Calculated properties

amorphous InGaZnO_x (In/Ga/Zn molar ratio 4/1/1), O atom (bonded to 3 In; to 4 In without the defect; 2.93 Å from the defect) at an O vacancy holding one H (charge +1; as H on metal; the missing O was bonded to 2 In and 1 Ga; nearest metals In at 2.0 Å, In at 2.2 Å, Ga at 2.9 Å, In at 3.3 Å and In at 3.9 Å)
functional: r2SCAN
remark: not checked against measurements; a learned potential made the glass; includes a lasting rearrangement of the glass; without the cell's charged background, about 0.2 eV higher per unit of positive charge; with the core hole its sign may differ
O 1s BE shift (initial state only) vs. mean O BE of the defect-free film: -0.40 eV
change in the atom's initial-state O 1s binding energy on introducing the defect: -0.13 eV

low-density a-InGaZnO4 (ρ = 4.75 g/cm³), Ga atom (bonded to 4 O; 3.24 Å from the defect) at interstitial H (charge -1; as H on metal; nearest metals In at 1.7 Å, In at 3.0 Å, Ga at 3.2 Å, In at 3.3 Å and Zn at 3.6 Å)
functional: HSE06 on r²SCAN geometries
remark: such values missed their lab check; a learned potential made the glass; usually not the lowest form at this charge
⁷¹Ga quadrupole coupling constant (C_Q): -15.7 MHz

bare W(110) slab, reaction Hf(MeCp)2Me(OMe) → C14H19HfO* + H* (by C-H scission; Hf(MeCp)2Me(OMe) = methoxo(methyl)bis(methylcyclopentadienyl)hafnium) at a full inhibitor layer of butanal (bound by butanal → C4H7O* + ½ H2; 4.0 per nm²), less one molecule per cell,, at a gas pressure of 10 Pa, in a 1.48 nm² simulation cell
functional: transition-state theory on r²SCAN+rVV10
remark: not checked against measurements; assumes that the H is carried off; with estimated vibrations
log10 of the net rate per site in s⁻¹ at 150 °C, ignoring competing reactions: -2.9
log10 of the net rate per site in s⁻¹ at 250 °C, ignoring competing reactions: -3.2
log10 of the net rate per site in s⁻¹ at 350 °C, ignoring competing reactions: -3.3

CH adsorbate on the Al/Co-terminated CoAl(110) facet
functional: rev-vdW-DF2
shortest C–Co bond length between adsorbate and surface: 1.82 Å
shortest C–Al bond length between adsorbate and surface: 2.35 Å
C–H bond distance in the adsorbate: 1.10 Å

the gas-phase dissociative electron attachment e⁻ + GeCl2(NEt2) → GeCl2 + NEt2⁻
functional: B2GP-PLYP-D3(BJ)//ωB97X-D3(BJ)
remark: not checked against measurements
thermochemical reaction threshold ΔE(0 K): 0.65 eV

Ti(HI)NI adsorbate on the N/Ti-terminated TiN(100) facet
functional: r²SCAN+rVV10//rev-vdW-DF2
remark: the same calculation in rev-vdW-DF2 missed its lab check
formation energy referenced to solid Ti and gas-phase HI, NH3 and H2: -2.91 eV

Nb [No. 229], hop of a single Co impurity into an adjacent Nb vacancy, hop length 2.86 Å, hop vector (0.5, 0.5, 0.5) in units of the lattice vectors a, b, c
functional: PBEsol + a wind-force scattering model
remark: the same calculation in r2SCAN missed its lab check; its sign is often wrong in transition metals
wind effective valence times resistivity, K, with the current parallel to the atomic jump (negative sign for a wind force along the electron flow): 67 μΩ-cm

amorphous InGaZnO_x (In/Ga/Zn molar ratio 1/1/4), Ga atom (neighbours O at 1.82, 1.83 and 1.85 Å; H at 1.68 Å; nearest metal Zn at 2.91 Å; 1.68 Å from the defect) at an O vacancy holding one H (charge +1; as H on metal; the missing O was bonded to 1 Ga and 2 Zn; nearest metals Ga at 1.7 Å, Zn at 1.9 Å, Zn at 2.9 Å, Ga at 3.4 Å and Zn at 3.4 Å)
functional: LAK ΔSCF on r²SCAN geometries
remark: not checked against measurements; a learned potential made the glass; without the cell's charged background, about 0.2 eV higher per unit of positive charge
Ga 2p BE shift vs. mean Ga BE of the defect-free film: 0.59 eV

amorphous In-Ga-Zn oxide (In:Ga:Zn = 3:1:1), O atom (bonded to 1 In and 2 Ga at 1.83 to 2.21 Å), defect-free, quenched sample 3
functional: HSE06 on r²SCAN geometries
remark: such values missed their lab check; a learned potential made the glass
C_Q (e²qQ/h) of ¹⁷O: 5.14 MHz

a-SiOCN containing 11 at.% H (Si40O40N18C10H14 cell), reaction Si-C + HF → Si-F + H-C of one molecule with one Si-C bond, attack on Si bonded to 1 O and 3 C, cleaving one typical 1.84 Å bond to C that carries 2 H and 2 Si, at 105°, 109° and 114° to that bond
functional: PBE0-D3(BJ) on r²SCAN+rVV10 geometries
remark: the same calculation in r2SCAN+rVV10 missed its lab check on reaction energies; the glass is a bond-switching model
E(product) − E(empty glass) − E(free molecule): -0.56 eV

free-standing (111) slab of nonpolar orthorhombic (Pbcn) HfO2 with 5 cation layers, 2 adsorbed H2O per face per 48 Å² surface unit cell, indices based on a 4.9 × 5.7 × 5.2 Å unit cell
functional: LDA on r²SCAN+rVV10 geometries
remark: the same calculation in r2SCAN+rVV10 missed its lab check
specific surface energy (mean of both faces, relative to the crystal and free H2O at 0 K): 0.08 J m⁻²
ΔE_ads per H2O vs. the bare slab (exothermic if negative): -2.242 eV

amorphous In-Ga-Zn oxide (In:Ga:Zn = 4:2:3), In atom (bonded to 5 O at 2.04 to 2.23 Å), defect-free, quenched sample 2
functional: r2SCAN
remark: such values missed their lab check, which had only other elements; a learned potential made the glass
indium-115 quadrupolar coupling C_Q: -158 MHz
quadrupolar asymmetry parameter ηQ: 0.84

bare Cu(100) slab, butanethiol adsorbed, at a gas pressure of 10 Pa, in a 1.01 nm² simulation cell
functional: transition-state theory on rev-vdW-DF2//r²SCAN+rVV10
remark: this method missed its lab check on desorption
base-10 logarithm of the equilibrium fractional coverage of the intact adsorbate at 250 °C, without reactions: -4.0

amorphous InGaZnO_x (In/Ga/Zn molar ratio 5/1/3), In atom (bonded to 6 O at 2.09 to 2.37 Å), defect-free quenched configuration #4
functional: r²SCAN with semicore states
remark: such values missed their lab check, which had only other elements; a learned potential made the glass
indium-115 quadrupolar coupling C_Q: 239 MHz

single Ir adatom on the Ir_0.75Mg_0.25 surface alloy on Ir(111) (alloyed in the top layer only)
functional: RPBE
remark: the same calculation in r2SCAN+rVV10 missed its lab check on metal adatoms; the added element's arrangement is assumed
Ead, free-atom reference (negative for exothermic adsorption): -5.465 eV

the gas-phase dissociative ionization e⁻ + SiHF2Cl → SiHFCl + F⁺ + 2 e⁻
functional: PBE0-D3(BJ)//ωB97X-D3(BJ)
remark: not checked against measurements
thermochemical reaction threshold ΔE(0 K): 23.98 eV